Calculated properties

According to BEEF-vdW, Fe substituting for Mn in YbMnSb2 (P4/nmm) (1 in 8) (remark: doubtful: it includes the strain energy of another functional's geometry) has a substitution energy of 0.27 eV.

According to GGA-PBEsol, a substitutional Nb impurity at the Bi site in tetragonal scheelite bismuth vanadium tetraoxide (I4<sub>1</sub>/a, tetragonal) (substituted fraction x = 1/4) has a substitution energy of -1.76 eV.

According to HSE06+D3(BJ), a substitutional Hf impurity at the Zr site in orthorhombic ZrI<sub>2</sub>Cl (Ama2, orthorhombic) (substituted fraction x = 1/8) has a substitution energy of 0.28 eV.

At the r²SCAN level, Fe substituting for V in HfTi3VN5 (R3m) (1 in 4) (remark: doubtful: two programs disagree under PBEsol) shows a substitution energy of 1.40 eV.

At the r²SCAN+rVV10 level, a substitutional Cd impurity at the Hg site in orthorhombic SnHgAg<sub>2</sub>Se<sub>2</sub>Te<sub>2</sub> (Fmm2, orthorhombic) (substituted fraction x = 1/4) (remark: doubtful: it includes the strain energy of another functional's geometry) shows a substitution energy of -0.81 eV.

According to GGA-PBEsol, a substitutional Po impurity at the S site in orthorhombic Mg<sub>2</sub>OS (Pmmn, orthorhombic) (substituted fraction x = 1/8) has a substitution energy of 2.88 eV.

At the LDA level, a substitutional W impurity at the Zr site (12-fold site) in monoclinic zirconium copper silicide Zr<sub>3</sub>Cu<sub>4</sub>Si<sub>4</sub> (C2/m, monoclinic) (substituted fraction x = 1/9) (remark: doubtful: it includes the strain energy of another functional's geometry) shows a substitution energy of 2.66 eV.

According to TM, a substitutional Fe impurity at the Hf site in hexagonal hafnium diboride (substituted fraction x = 1/8) (remark: doubtful: the run may have ended in a false, metastable or unconverged electronic or spin state) has a substitution energy of 4.62 eV.

According to optB88-vdW, a substitutional B impurity at the C site in hexagonal titanium aluminium carbide 312 (P6<sub>3</sub>/mmc, hexagonal) (substituted fraction x = 1/16) (remark: doubtful: it includes the strain energy of another functional's geometry) has a substitution energy of 1.45 eV.

At the r²SCAN+SOC level, a substitutional As impurity at the Te site (next to 2 Cd and 2 Mg) in orthorhombic magnesium cadmium telluride MgCd<sub>3</sub>Te<sub>4</sub> (Amm2, orthorhombic) (substituted fraction x = 1/16) (remark: doubtful: it includes the strain energy of another functional's geometry) shows a substitution energy of 1.75 eV.

At the r²SCAN level, a substitutional Rh impurity at the Co site in cubic thorium cobalt antimonide ThCoSb (F-43m, cubic) (substituted fraction x = 1/8) shows a substitution energy of -1.34 eV.

At the PET-MAD-S 1.6 (machine-learned potential) level, a substitutional Sb impurity at the Sn site (site 2 of 2) in tetragonal intermetallic CaPd<sub>12</sub>Sn<sub>3</sub> (P4/mmm, tetragonal) (substituted fraction x = 1/6) shows a substitution energy of 0.28 eV.

According to GGA-PBEsol, a substitutional Ga impurity at the Ir site (site 1 of 2) in orthorhombic intermetallic NbIr (Pmma, orthorhombic) (substituted fraction x = 1/12) has a substitution energy of 0.42 eV.

At the N12 level, a substitutional Bi impurity at the Se site (site 6 of 9) in triclinic Sn<sub>3</sub>Ti<sub>2</sub>SSe<sub>9</sub> (P1, triclinic) (substituted fraction x = 1/18) (remark: doubtful: it includes the strain energy of another functional's geometry) shows a substitution energy of -0.28 eV.

According to MACE-MPA-0 (machine-learned potential), a substitutional Cl impurity at the S site (site 2 of 6) in trigonal W<sub>3</sub>NbS<sub>6</sub>Te<sub>2</sub> (P3m1, trigonal) (substituted fraction x = 1/18) (remark: doubtful: it includes the strain energy of another functional's geometry) has a substitution energy of 0.75 eV.

According to LDA, a substitutional I impurity at the Te site (next to 3 Ge and 3 Sb) in monoclinic GeSb<sub>2</sub>Se<sub>2</sub>Te<sub>2</sub> (Cm, monoclinic) (substituted fraction x = 1/12) (remark: doubtful: it includes the strain energy of another functional's geometry) has a substitution energy of 0.00 eV.